At the PBEsol on r²SCAN geometries level, Rh solute in NTa (space group P-62m) (Δμi ≤ 0 and vacancy E_f ≥ 0 as the only bounds on the rich limits, no limits from other compounds) (remark: not checked against measurements; may not be converged with the cell's size; this route is in doubt) shows an equilibrium activation energy of diffusion as an interstitial, from its most stable site (Ta-rich) of 6.19 eV and an equilibrium activation energy of diffusion as an interstitial, from its most stable site (N-rich) of 8.87 eV.

According to RPBE on r²SCAN geometries, Os solute in B2Hf (space group P6/mmm) (Δμi ≤ 0 and vacancy E_f ≥ 0 as the only bounds on the rich limits, no limits from other compounds) (remark: not checked against measurements; may not be converged with the cell's size; this route is in doubt) has an equilibrium activation energy of diffusion as an interstitial, from its most stable site (Hf-rich) of 8.15 eV and an equilibrium activation energy of diffusion as an interstitial, from its most stable site (B-rich) of 11.08 eV.

According to optB86b-vdW on r²SCAN geometries, Sn solute in B2Zr (space group P6/mmm) (Δμi ≤ 0 and vacancy E_f ≥ 0 as the only bounds on the rich limits, no limits from other compounds) (remark: not checked against measurements; may not be converged with the cell's size; this route is in doubt) has an equilibrium activation energy of diffusion as an interstitial, from its most stable site (Zr-rich) of 10.19 eV and an equilibrium activation energy of diffusion as an interstitial, from its most stable site (B-rich) of 12.06 eV.

According to optB86b-vdW on r²SCAN geometries, V solute in MoP (space group P-6m2) (Δμi ≤ 0 and vacancy E_f ≥ 0 as the only bounds on the rich limits, no limits from other compounds) (remark: not checked against measurements) has an equilibrium activation energy of diffusion as an interstitial, from its most stable site (Mo-rich) of 6.12 eV and an equilibrium activation energy of diffusion as an interstitial, from its most stable site (P-rich) of 7.49 eV.

At the optB86b-vdW on r²SCAN geometries level, dissolved Pd in WN (space group Pm-3m) (rich limits set by the pure elements or spontaneous vacancies, ignoring other compounds) (remark: not checked against measurements) shows an equilibrium activation energy of diffusion as an interstitial, from its most stable site (W-rich) of 4.52 eV and an equilibrium activation energy of diffusion as an interstitial, from its most stable site (N-rich) of 5.32 eV.

According to optB86b-vdW on r²SCAN geometries, Rh solute in CTi (space group Fm-3m) (Δμi ≤ 0 and vacancy E_f ≥ 0 as the only bounds on the rich limits, no limits from other compounds) (remark: not checked against measurements) has an equilibrium activation energy of diffusion as an interstitial, from its most stable site (Ti-rich) of 5.88 eV and an equilibrium activation energy of diffusion as an interstitial, from its most stable site (C-rich) of 6.74 eV.

According to optB86b-vdW on r²SCAN geometries, Ta solute in IrSi (space group Pnma) (Δμi ≤ 0 and vacancy E_f ≥ 0 as the only bounds on the rich limits, no limits from other compounds) (remark: not checked against measurements) has an equilibrium activation energy of diffusion as an interstitial, from its most stable site (Ir-rich) of 3.69 eV and an equilibrium activation energy of diffusion as an interstitial, from its most stable site (Si-rich) of 4.10 eV.

At the PBEsol on r²SCAN geometries level, Fe solute in Si2Ta (space group P6222) (Δμi ≤ 0 and vacancy E_f ≥ 0 as the only bounds on the rich limits, no limits from other compounds) (remark: not checked against measurements) shows an equilibrium activation energy of diffusion as an interstitial, from its most stable site (Ta-rich) of 3.64 eV and an equilibrium activation energy of diffusion as an interstitial, from its most stable site (Si-rich) of 4.27 eV.

According to optB86b-vdW on r²SCAN geometries, Li solute in CHf (space group Fm-3m) (Δμi ≤ 0 and vacancy E_f ≥ 0 as the only bounds on the rich limits, no limits from other compounds) (remark: not checked against measurements) has an equilibrium activation energy of diffusion as an interstitial, from its most stable site (Hf-rich) of 1.58 eV and an equilibrium activation energy of diffusion as an interstitial, from its most stable site (C-rich) of 1.58 eV.

According to r2SCAN, Si solute in NV2 (space group P-31m) (Δμi ≤ 0 and vacancy E_f ≥ 0 as the only bounds on the rich limits, no limits from other compounds) (remark: not checked against measurements) has an equilibrium activation energy of diffusion as an interstitial, from its most stable site (V-rich) of 4.08 eV and an equilibrium activation energy of diffusion as an interstitial, from its most stable site (N-rich) of 5.26 eV.

According to PBEsol on r²SCAN geometries, Ge solute in B2Ti (space group P6/mmm) (Δμi ≤ 0 and vacancy E_f ≥ 0 as the only bounds on the rich limits, no limits from other compounds) (remark: not checked against measurements; may not be converged with the cell's size; this route is in doubt) has an equilibrium activation energy of diffusion as an interstitial, from its most stable site (Ti-rich) of 10.49 eV and an equilibrium activation energy of diffusion as an interstitial, from its most stable site (B-rich) of 9.38 eV.

At the RPBE on r²SCAN geometries level, Zn solute in Pd2Si (space group P-62m) (Δμi ≤ 0 and vacancy E_f ≥ 0 as the only bounds on the rich limits, no limits from other compounds) (remark: not checked against measurements; this route is in doubt) shows an equilibrium activation energy of diffusion as an interstitial, from its most stable site (Pd-rich) of 4.65 eV and an equilibrium activation energy of diffusion as an interstitial, from its most stable site (Si-rich) of 3.37 eV.

According to RPBE on r²SCAN geometries, Li solute in NiSi2 (space group Fm-3m) (Δμi ≤ 0 and vacancy E_f ≥ 0 as the only bounds on the rich limits, no limits from other compounds) (remark: not checked against measurements) has an equilibrium activation energy of diffusion as an interstitial, from its most stable site (Ni-rich) of 3.87 eV and an equilibrium activation energy of diffusion as an interstitial, from its most stable site (Si-rich) of 3.40 eV.

At the r2SCAN level, dissolved Au in Ni3Si (space group Pm-3m) (rich limits set by the pure elements or spontaneous vacancies, ignoring other compounds) (remark: not checked against measurements) shows an equilibrium activation energy of diffusion as an interstitial, from its most stable site (Ni-rich) of 5.17 eV and an equilibrium activation energy of diffusion as an interstitial, from its most stable site (Si-rich) of 5.60 eV.

According to PBEsol on r²SCAN geometries, Na solute in CW2 (space group P-31m) (Δμi ≤ 0 and vacancy E_f ≥ 0 as the only bounds on the rich limits, no limits from other compounds) (remark: not checked against measurements) has an equilibrium activation energy of diffusion as an interstitial, from its most stable site (W-rich) of 5.88 eV and an equilibrium activation energy of diffusion as an interstitial, from its most stable site (C-rich) of 5.99 eV.

At the RPBE on r²SCAN geometries level, Ir solute in Si2Ti (space group Fddd) (Δμi ≤ 0 and vacancy E_f ≥ 0 as the only bounds on the rich limits, no limits from other compounds) (remark: not checked against measurements) shows an equilibrium activation energy of diffusion as an interstitial, from its most stable site (Ti-rich) of 2.68 eV and an equilibrium activation energy of diffusion as an interstitial, from its most stable site (Si-rich) of 3.62 eV.

According to PBEsol on r²SCAN geometries, Cd solute in NTi (space group Fm-3m) (Δμi ≤ 0 and vacancy E_f ≥ 0 as the only bounds on the rich limits, no limits from other compounds) (remark: not checked against measurements) has an equilibrium activation energy of diffusion as an interstitial, from its most stable site (Ti-rich) of 9.50 eV and an equilibrium activation energy of diffusion as an interstitial, from its most stable site (N-rich) of 12.04 eV.

At the PBEsol on r²SCAN geometries level, Ir solute in Si3Ti5 (space group P63/mcm) (Δμi ≤ 0 and vacancy E_f ≥ 0 as the only bounds on the rich limits, no limits from other compounds) (remark: not checked against measurements; this route is in doubt) shows an equilibrium activation energy of diffusion as an interstitial, from its most stable site (Ti-rich) of 2.22 eV and an equilibrium activation energy of diffusion as an interstitial, from its most stable site (Si-rich) of 2.37 eV.

According to RPBE on r²SCAN geometries, dissolved Zn in ZrC (space group Fm-3m) (rich limits set by the pure elements or spontaneous vacancies, ignoring other compounds) (remark: not checked against measurements) has an equilibrium activation energy of diffusion as an interstitial, from its most stable site (Zr-rich) of 4.98 eV and an equilibrium activation energy of diffusion as an interstitial, from its most stable site (C-rich) of 4.10 eV.

According to RPBE on r²SCAN geometries, W solute in Mo3Si (space group Pm-3n) (Δμi ≤ 0 and vacancy E_f ≥ 0 as the only bounds on the rich limits, no limits from other compounds) (remark: not checked against measurements) has an equilibrium activation energy of diffusion as an interstitial, from its most stable site (Mo-rich) of 8.33 eV and an equilibrium activation energy of diffusion as an interstitial, from its most stable site (Si-rich) of 8.74 eV.

According to RPBE on r²SCAN geometries, Co solute in MoSi2 (space group I4/mmm) (Δμi ≤ 0 and vacancy E_f ≥ 0 as the only bounds on the rich limits, no limits from other compounds) (remark: not checked against measurements; may not be converged with the cell's size; this route is in doubt) has an equilibrium activation energy of diffusion as an interstitial, from its most stable site (Mo-rich) of 4.06 eV and an equilibrium activation energy of diffusion as an interstitial, from its most stable site (Si-rich) of 4.94 eV.

At the RPBE on r²SCAN geometries level, Ta solute in RhSi (space group Pnma) (Δμi ≤ 0 and vacancy E_f ≥ 0 as the only bounds on the rich limits, no limits from other compounds) (remark: not checked against measurements) shows an equilibrium activation energy of diffusion as an interstitial, from its most stable site (Rh-rich) of 4.20 eV and an equilibrium activation energy of diffusion as an interstitial, from its most stable site (Si-rich) of 4.37 eV.

According to r2SCAN, Ga solute in MoN (space group Pnma) (Δμi ≤ 0 and vacancy E_f ≥ 0 as the only bounds on the rich limits, no limits from other compounds) (remark: not checked against measurements; the perfect host can distort, which makes this less sure; this route is in doubt) has an equilibrium activation energy of diffusion as an interstitial, from its most stable site (Mo-rich) of 7.82 eV and an equilibrium activation energy of diffusion as an interstitial, from its most stable site (N-rich) of 8.85 eV.

According to optB86b-vdW on r²SCAN geometries, Mg solute in CMo (space group P-6m2) (Δμi ≤ 0 and vacancy E_f ≥ 0 as the only bounds on the rich limits, no limits from other compounds) (remark: not checked against measurements) has an equilibrium activation energy of diffusion as an interstitial, from its most stable site (Mo-rich) of 5.84 eV and an equilibrium activation energy of diffusion as an interstitial, from its most stable site (C-rich) of 6.29 eV.

At the PBEsol on r²SCAN geometries level, Cd solute in Si2W (space group I4/mmm) (Δμi ≤ 0 and vacancy E_f ≥ 0 as the only bounds on the rich limits, no limits from other compounds) (remark: not checked against measurements; may not be converged with the cell's size; a lower, disordered structure isn't counted; this route is in doubt) shows an equilibrium activation energy of diffusion as an interstitial, from its most stable site (W-rich) of 7.13 eV and an equilibrium activation energy of diffusion as an interstitial, from its most stable site (Si-rich) of 6.46 eV.

According to r2SCAN, dissolved Os in NiSi (space group Pnma) (rich limits set by the pure elements or spontaneous vacancies, ignoring other compounds) (remark: not checked against measurements) has an equilibrium activation energy of diffusion as an interstitial, from its most stable site (Ni-rich) of 4.06 eV and an equilibrium activation energy of diffusion as an interstitial, from its most stable site (Si-rich) of 5.01 eV.

At the RPBE on r²SCAN geometries level, Al solute in NbSi2 (space group P6222) (Δμi ≤ 0 and vacancy E_f ≥ 0 as the only bounds on the rich limits, no limits from other compounds) (remark: not checked against measurements) shows an equilibrium activation energy of diffusion as an interstitial, from its most stable site (Nb-rich) of 4.60 eV and an equilibrium activation energy of diffusion as an interstitial, from its most stable site (Si-rich) of 3.81 eV.

According to PBEsol on r²SCAN geometries, dissolved Zn in NbN (space group P-6m2) (rich limits set by the pure elements or spontaneous vacancies, ignoring other compounds) (remark: not checked against measurements) has an equilibrium activation energy of diffusion as an interstitial, from its most stable site (Nb-rich) of 7.45 eV and an equilibrium activation energy of diffusion as an interstitial, from its most stable site (N-rich) of 10.12 eV.

At the RPBE on r²SCAN geometries level, dissolved In in RuSi (space group Pm-3m) (rich limits set by the pure elements or spontaneous vacancies, ignoring other compounds) (remark: not checked against measurements) shows an equilibrium activation energy of diffusion as an interstitial, from its most stable site (Ru-rich) of 9.04 eV and an equilibrium activation energy of diffusion as an interstitial, from its most stable site (Si-rich) of 8.57 eV.

At the RPBE on r²SCAN geometries level, Sb solute in CW (space group P-6m2) (Δμi ≤ 0 and vacancy E_f ≥ 0 as the only bounds on the rich limits, no limits from other compounds) (remark: not checked against measurements) shows an equilibrium activation energy of diffusion as an interstitial, from its most stable site (W-rich) of 10.76 eV and an equilibrium activation energy of diffusion as an interstitial, from its most stable site (C-rich) of 11.16 eV.

At the RPBE on r²SCAN geometries level, Sc solute in N5Ta4 (space group I4/m) (Δμi ≤ 0 and vacancy E_f ≥ 0 as the only bounds on the rich limits, no limits from other compounds) (remark: not checked against measurements; this route is in doubt) shows an equilibrium activation energy of diffusion as an interstitial, from its most stable site (Ta-rich) of 5.48 eV and an equilibrium activation energy of diffusion as an interstitial, from its most stable site (N-rich) of 7.24 eV.

According to r2SCAN, Cd solute in CTa (space group Fm-3m) (Δμi ≤ 0 and vacancy E_f ≥ 0 as the only bounds on the rich limits, no limits from other compounds) (remark: not checked against measurements) has an equilibrium activation energy of diffusion as an interstitial, from its most stable site (Ta-rich) of 10.78 eV and an equilibrium activation energy of diffusion as an interstitial, from its most stable site (C-rich) of 11.41 eV.